Calculated properties

Sc3Ga2AlN6 in Cm, biaxially strained by +0.8% in the (100) plane
functional: GGA-PBE
static dielectric constant: 13.8

AgCrHfS4 in P2/m, +1.6% uniaxial strain along [100]
functional: HSE03
computed band gap: 1.04 eV

HfTiVN3 in P3m1
functional: PET-OMAD-S (machine-learned potential)
formation energy: -1.66 eV/atom

SnSiO4 in Pnc2
functional: HSE06@PBE
computed band gap: 4.30 eV